Computed values

* hexagonal C₂ScTa [P6₃/mmc, hexagonal], neutral C vacancy defect, 32 atoms/cell: PBEsol D(E) averaged from about 0.4 eV below to about 0.4 eV above EF 0.256 states/eV per atom
* monoclinic In₂Sn [C2/m, monoclinic]: PBE D(E) averaged from about 0.2 eV below to about 0.2 eV above EF 0.501 states/eV per atom, mean Fermi speed 11.69 10⁵ m/s
* Ti7C3N4 [R3m], Zr substituting for Ti (site 6 of 7), 14.3% Zr: r²SCAN unit cell dimension a 3.062 angstrom, unit-cell edge length c 52.54 angstrom, average nearest-neighbor distance at the 6-coordinate dopant site 2.267 angstrom, per-atom volume change ΔV/V0 4.072 %
* O₂Ti-II, (001) surface plane, d_slab = 4.9 Å: HSE06 electron affinity χ 3.99 eV [experimental value: O2Ti (rutile, P42/mnm): electron affinity 3.9 eV (approximate)]
* InGaSe2 [R3m], sheet, 2 layers: LDA theoretical E_gap 0.86 eV
* orthorhombic AgIrSi₂ [Pmn2₁, orthorhombic]: PBEsol unit cell dimension a 3.568 angstrom, lattice parameter b 5.584 angstrom, unit-cell edge length c 6.068 angstrom
* diamond-cubic Ge [Fd-3m]: PBE0 theoretical E_gap 0.92 eV
* trigonal OTi₃ [P-31c, trigonal], neutral B at an interstitial site, in the titanium-rich limit, using a cell of 48 atoms: r²SCAN E_form -0.69 eV
* monoclinic Bi₃SbTe₆ [Cm, monoclinic]: HSE03 theoretical Eg^dir 0.347 eV
* In2GaP2As [Imm2], (100) surface, 8.3 Å film: MACE-MPA-0+D3(BJ) (machine-learned potential) surface energy 0.76 J/m^2
* GeSiN2O [Cm], neutral O vacancy (next to 2 Si), 30-atom cell, from the pure elements: r²SCAN (remark: doubtful: it includes the strain energy of another functional's geometry) E_form 6.25 eV
* tetragonal Ga₃Ru [P4₂/mnm, tetragonal], (100) surface plane, d_slab = 16.0 Å: PET-OMat-S (machine-learned potential) surface energy 1.75 J/m^2
* orthorhombic GeS [Pnma], sheet, 3 layers: LDA cleavage energy Ecl 0.54 J/m^2
* monoclinic Nb₃Ru₅TaTi [Pm, monoclinic], neutral Ru vacancy defect (site 3 of 5), 30 atoms/cell: PBE average outward displacement of the defect's nearest neighbors -0.037 angstrom, greatest distance moved by any host atom 0.117 angstrom
* L12 FeNi₃, (111) surface plane, d_slab = 10.2 Å: MACE-MPA-0 (machine-learned potential) surface energy 2.30 J/m^2
* tetragonal BiSn [I-4m2, tetragonal], (100) surface plane, d_slab = 18.6 Å: PBE work function 3.98 eV
* α-GeTe, (11-20) surface plane, d_slab = 10.4 Å: PW91 electron affinity χ 4.22 eV [experimental value: GeTe (R3m): electron affinity 4.2 eV (2e+20 carriers per cm³, from Al-Al2O3-GeTe junction, tunnelling)]
* trigonal PtS₂ [P-3m1, trigonal], 2D sheet, N = 4 layers: LDA ionization potential 5.51 eV
* tetragonal O₁₂ReW₃ [P4/mmm, tetragonal]: r²SCAN unit cell dimension a 7.596 angstrom, unit-cell edge length c 3.797 angstrom
* hexagonal AlCuLi₆ [P-6m2, hexagonal]: AM05 D(E) averaged from about 0.4 eV below to about 0.4 eV above EF 0.374 states/eV per atom
* monoclinic AlAsGa₂Sb₂ [Cm, monoclinic]: r²SCAN (remark: doubtful: it includes the strain energy of another functional's geometry) ΔHf -0.31 eV per atom
* YPtBi [F-43m], Ni substituting for Pt, 1 in 8: r²SCAN (remark: doubtful) ΔE_sub 1.33 eV
* monoclinic Si₄TaTi [C2/m, monoclinic]: LAK D(E) averaged from about 0.4 eV below to about 0.4 eV above EF 0.370 states/eV per atom
* tetragonal Al₅As₄P [I-4, tetragonal]: HSE06 theoretical largest eigenvalue gap in the neighborhood of the Fermi level 2.139 eV, theoretical energy separation between the highest filled and lowest empty states 2.139 eV
* MgPbSeTe [R3m], (11-20) surface, 8.5 Å film: PET-MAD-S 1.6 (machine-learned potential) surface energy 0.30 J/m^2
* InAg2Sb [Pmm2]: r²SCAN D(E) averaged from about 0.4 eV below to about 0.4 eV above EF 0.351 states/eV per atom
* monoclinic Co₂GeSi [P2₁, monoclinic], (100) surface plane, d_slab = 8.9 Å: optB88-vdW (remark: doubtful: it includes the strain energy of another functional's geometry) surface energy 1.47 J/m^2
* rhombohedral AlAs₅Ga₄ [R3m, rhombohedral], neutral As vacancy defect (site 2 of 5), 30-site supercell, all Δμ = 0 relative to the elemental phases: PBEsol E_form 3.15 eV
* rhombohedral Ge₂SiSn [R3m, rhombohedral], neutral Sn vacancy defect, 28 atoms/cell: PW91 D(E) averaged from about 0.4 eV below to about 0.4 eV above EF 0.252 states/eV per atom
* BrCrS, 2D sheet: PBE magnetic moment 1.00 μ_B/atom
* C54-Si₂Ti, (010) surface plane, d_slab = 6.1 Å: LDA D(E) averaged from about 0.2 eV below to about 0.2 eV above EF 0.606 states/eV per atom
* ThCr2Si2-type As₂BaRu₂, neutral Ba vacancy defect, 25 atoms/cell: LDA D(E) averaged from about 0.4 eV below to about 0.4 eV above EF 0.470 states/eV per atom